Computed values

At the HSE level, CuZnSc₂GaO₆ [C2/m, #12] shows a calculated VBM–CBM gap of 2.95 eV.
At the r2SCAN+rVV10 level, Zr₇Se₈S₆ [P3̄, #147] shows a volume per atom of 24.7 A^3/atom.
According to r²SCAN, InAl₄N₅ [P2₁, #4] has a bulk modulus K of 196 GPa.
According to r²SCAN, LaAlBr₆(010) surface [C2/c, #15] has a surface energy γ of 0.03 J/m2.
According to DD-r2SCANH with spin-orbit coupling, MgScInSe4 [Imma] has a calculated VBM–CBM gap of 1.91 eV.
According to r2SCAN+rVV10, the (010) surface of Al7As4PS3 [Pmc21] has a valence band maximum below the vacuum level of 6.17 eV.
At the r²SCAN level, Ba₉Pd₆O₂(31̄2̄1) surface [R3̄, #148] shows a surface energy γ of 0.47 J/m2.
At the r²SCAN level, Hf₂GaAl [P2₁/c, #14] shows a charge-current spin polarization Pj (majority spin positive) of 0.00 %, a smallest principal value of the plasma frequency tensor of 2.23 eV, an intraband plasma frequency maximised over crystal directions of 2.94 eV, a resistivity–mean free path product of 25.5 10⁻¹⁶ Ω m², a resistivity–mean free path product along the most favorable axis of 21.9 10⁻¹⁶ Ω m² and a ρ0λ along the worst transport axis of 36.3 10⁻¹⁶ Ω m².
At the r²SCAN level, WSi₂P₄(112̄0) surface [R3m, #160] shows a valence band maximum below the vacuum level of 5.25 eV.
At the r2SCAN+rVV10 level, InGa₃Te₄ [R3m, #160] shows a formation energy of -0.40 eV per atom.
According to r²SCAN, Sr₂Ga [Pnma, #62] has a bulk modulus K of 23 GPa.
According to RPBE, Ba₄P₂S(100) surface [I4̄2d, #122] (remark: relaxed again to a volume 8% larger than its try's) has an E_ads(H) from RPBE of 0.42 eV.
At the r²SCAN level, Sr₃Ti₂O₇(210) surface [P4/mmm, #123] shows a surface energy γ of 1.29 J/m2.
According to HSEsol, CaCu16Be7SnSi7Te32 [P-42m] has a calculated VBM–CBM gap of 0.78 eV.
According to HSE, TbWN₃ [Iba2, #45] (remark: 4f levels left out) has a calculated VBM–CBM gap of 2.19 eV.
At the r²SCAN level, MgMnW3N5 [P3m1] shows a net magnetic moment μ of 0.00 μB/atom.
According to HSE06 with spin-orbit coupling, YGaO₃ [Pnma, #62] has an Eg,dir − Eg (HSE06+SOC) of 0.12 eV and a decrease in the HSE06 bandgap on including SOC of 0.00 eV.
According to r²SCAN, Ca₂NiAu [Pmmn, #59] has a formation energy of -0.44 eV per atom.
According to r2SCAN+rVV10, c-BN(331) surface (remark: may be polar) has a surface energy γ of 4.35 J/m2.
At the r2SCAN+rVV10 level, BiCuSI₂(112̄0) surface [P3m1, #156] shows a surface energy γ of 0.28 J/m2.
According to r²SCAN, MoTeO₆ [Pc, #7] has a D_calc of 5.49 g cm⁻³, an energy relative to the most stable decomposition products of 14 meV per atom and a cohesive energy Ec of 4.60 eV per atom.
At the r²SCAN level, Ti₂BN [P2₁/m, #11] shows a net magnetic moment μ of 0.00 μB/atom.
According to r²SCAN, Ti₉Zn₆Sn₂N₆ [P1̄, #2] has a G-modulus of 46 GPa and a Young's modulus of 117 GPa.
At the r2SCAN+rVV10 level, Bi4Se5S [C2/m] shows a volume per atom of 29.6 A^3/atom.